{"formula": "orthorhombic LiSi2N3(110) slab", "sg": "Cmc2_1", "case": "13.8 Å thin film", "xc": "MACE-MPA-0 (machine-learned potential)", "γ_surf [J m-2]": 1.8}